First-principles data

With LAK + Boltzmann transport with a constant mean free path, we obtain for cubic AuLiMgSn (F-43m, No. 216) (relaxed using the r2SCAN functional) (remark: not checked against measurements; the lattice has imaginary phonons at 295 K in one or more functionals) a Δρ$_{⊥}$/ρ$_{0}$ (orbital, averaged over three axes, Bλ = 100 T·nm) of 2.2 %, a Δρ$_{⊥}$/ρ$_{0}$ (orbital, averaged over three axes, Bλ = 1000 T·nm) of 74 %, a longitudinal orbital MR ratio [ρ(B) − ρ(0)]/ρ(0) at Bℓ = 100 T nm, three-axis mean of 1.8 % and a longitudinal orbital MR ratio [ρ(B) − ρ(0)]/ρ(0) at Bℓ = 1000 T nm, three-axis mean of 27 %.